Calculated properties

crystal	symmetry	case	theory	calculated bandgap energy [eV]
BiSbI₆	R3, No. 146	freestanding sheet, 3 monolayers	HSE06@PBE	2.78